| Compound | Space group | Case | Functional | Result |
|---|---|---|---|---|
| trigonal Nb₇TaTi₈La₈Ba₁₂O₆₀ | #156 | - | HSE06 | calculated energy gap including spin-orbit interaction 4.02 eV |
| rhombohedral Ti₂CdMgO₆ | #146 | - | HSE06 | heat of formation -2.73 eV per atom |
| Mn3GaN | Pm-3m | - | r2SCAN | crystal density 6.52 g/cc; E_hull (compound itself excluded from the hull) -13 meV atom⁻¹; cohesive energy 3.87 eV per atom; DOS at the Fermi level 0.53 per eV per atom |
| cubic HfSiO₄ (hafnium silicate) | #216 | - | HSE06 | calculated minimum direct band gap 6.30 eV |
| tetragonal AlGaSb₂ | #122 | - | r2SCAN | net magnetic moment μ 0.00 μB/atom |
| ZrNb2SiC | Cmcm | - | r2SCAN | volume per atom 15.2 A^3/atom |
| Pt2Cu | P-3m1 | (0001) surface | r2SCAN | workfunction 5.67 eV |
| hexagonal IrSb | #194 | - | r²SCAN with the RPA's correction | mean formation energy of a set of vacancies (RPA-corrected) 1.22 eV |
| monoclinic Al₂Pd₁₃(201) slab | #12 | - | r2SCAN | surface formation energy 1.50 J/m2 |
| MgHg2Se2S | Cmc21 | interstitial Cu | r²SCAN+rVV10 | effective volume of one added copper atom 17.1 Å^3; net cell magnetic moment change ΔM for one added Cu atom 0.00 μ_B |
| tetragonal CaK₂H₄ | #139 | - | r2SCAN | heat of formation -0.43 eV per atom |
| hexagonal VTiSiC | #187 | neutral silicon vacancy (Vac(Si)), silicon chemical potential at its upper limit | r2SCAN | defect formation energy 1.42 eV |
| rhombohedral Sn₁₅HfTe₁₆ | #166 | - | r²SCAN+rVV10 | crystal density 6.63 g/cc; E_hull (compound itself excluded from the hull) 68 meV atom⁻¹; cohesive energy 3.36 eV per atom; DOS at the Fermi level 0.31 per eV per atom |
| rhombohedral In₂CuLi₂(0001) slab | #166 | - | r2SCAN | surface formation energy 0.51 J/m2 |
| monoclinic VTi₅C₅ | #12 | boron interstitial defect (Bᵢ) | r2SCAN | binding energy Eb of one inserted B atom 0.77 eV; effective volume of one added boron atom 3.6 Å^3; net cell magnetic moment change ΔM for one added B atom 0.00 μ_B |
| orthorhombic Sn₄Sc₅(100) slab | #62 | - | r2SCAN | surface formation energy 1.10 J/m2 |